Computed values

Task: estimate the HISS result for the (100) face of Cs2PdTe2 in Immm, #71 (d_slab = 6.1 Å) (remark: doubtful: it includes the strain energy of another functional's geometry).
Answer: specific surface energy 0.4 J m-2

Q: What does hybrid DFT (HSE06) give for the (010) face of MgZn3SeTe3 in Cm, #8 (d_slab = 6.4 Å)?
A: The specific surface energy is 0.3 J m-2.

Task: estimate the DFT (r2SCAN) result for the (001) face of TiIn in Pmma, #51 (d_slab = 10.2 Å).
Answer: specific surface energy 1.2 J m-2

Task: estimate the DFT (r2SCAN) result for the (100) face of Zr4Zn2S in C2/m, #12 (d_slab = 8.9 Å).
Answer: specific surface energy 1.9 J m-2

Q: What does DFT (PBEsol) give for the (001) face of BaIr4Ge6 in I-42m, #121 (d_slab = 13.4 Å)?
A: The specific surface energy is 1.2 J m-2.

Task: estimate the DFT (PBEsol) result for the (11-20) face of Ca2LuSbO6 in R-3, #148 (d_slab = 11.4 Å).
Answer: specific surface energy 1.2 J m-2

Q: What does PET-OMat-S (machine-learned potential) give for the (110) face of Fe5Pt2PdNi2 in Pmmm, #47 (d_slab = 4.3 Å)?
A: The specific surface energy is 1.8 J m-2.

Q: What does DFT (r2SCAN) give for the (100) face of BaMnFeAs2 in I-4m2, #119 (d_slab = 3.9 Å)?
A: The specific surface energy is 0.7 J m-2.

Task: estimate the hybrid DFT (HSE06) result for the (11-20) face of LaRh2CoGa4 in R-3m, #166 (d_slab = 4.2 Å) (remark: doubtful: it includes the strain energy of another functional's geometry).
Answer: specific surface energy 1.4 J m-2

Task: estimate the EAM (force field) result for the (100) face of TaMo in P4/nmm, #129 (d_slab = 8.0 Å).
Answer: specific surface energy 2.5 J m-2

Q: What does r2SCAN+rVV10 give for the (010) surface of Sc6IrCo5 in Cmmm (6.6 Å film) (remark: doubtful: it includes the strain energy of another functional's geometry)?
A: The specific surface energy is 2.1 J m-2.

Task: estimate the DFT (r2SCAN) result for the (11-20) face of ZrTi2VN4 in R-3m, #166 (d_slab = 6.0 Å).
Answer: specific surface energy 2.6 J m-2

Task: estimate the hybrid DFT (HSE06) result for the (11-20) face of Ti3WRu4 in R-3m, #166 (d_slab = 6.5 Å) (remark: doubtful: it includes the strain energy of another functional's geometry).
Answer: specific surface energy 2.6 J m-2

Q: What does DFT (r2SCAN) give for the (110) surface of Ir2ZnAl in Fm-3m (6.3 Å film)?
A: The specific surface energy is 2.3 J m-2.

Q: What does r2SCAN+SOC give for the (100) surface of Ba2MgAs2 in Cmc21 (4.5 Å film) (remark: doubtful: it includes the strain energy of another functional's geometry)?
A: The specific surface energy is 0.6 J m-2.

Q: What does DFT (LDA) give for the (010) surface of Ag3O4 in P21/c (9.2 Å film) (remark: doubtful: it includes the strain energy of another functional's geometry)?
A: The specific surface energy is 1.3 J m-2.